Computed values

1. BaF8Sc2 [C2/m]: DFT-r2SCAN crystal density 4.66 g cm⁻³, energy relative to competing phases 17 meV atom⁻¹, energy of cohesion 5.79 eV atom⁻¹
2. thortveitite-type indium germanate [C2/m]: G0W0@r²SCAN, before the exciton calculated QP gap E_g (G₀W₀, no e–h interaction) 4.56 eV
3. HfN5Sc4 [Immm]: DFT-r2SCAN V/N 11.4 Å³/atom
4. Cu2GeS2Se [Imm2]: r²SCAN+rVV10 calculated band-gap energy 0.00 eV
5. AgLi5 [C2/m]: DFT-PBEsol ΔE_f -0.09 eV atom⁻¹
6. GePd5Sb [P4/mmm]: DFT-r2SCAN magnetic moment 0.00 μB per atom
7. Ga2N2Sr [R-3m]: DFT-r2SCAN lattice thermal conductivity along the most conductive direction at 300 K (BTE, r2SCAN) 15.89 W m-1 K-1
8. MoSn2 [P6_222]: r²SCAN+rVV10 magnetic moment 0.00 μB per atom
9. corundum-type indium oxide: MPB, on r²SCAN with the gap of HSE06 minimum pitch between two waveguides at 532 nm 873 nm
10. hexagonal GaO3Y [P6_3cm]: DFT-HSE06 magnetic moment 0.00 μB per atom
11. Co3Ta [R-3m]: DFT-r2SCAN largest local moment 0.99 μB, saturation magnetization 0.46 T, magnitude of the spin polarisation P at the Fermi energy 91 %, E(lowest non-FM order) − E(FM) 14 meV per magnetic atom
12. ScMg2Rh3 [P-3m1]: DFT-r2SCAN crystal density 7.28 g cm⁻³, energy relative to competing phases -7 meV atom⁻¹, energy of cohesion 4.69 eV atom⁻¹, DOS at the Fermi level 0.40 per eV per atom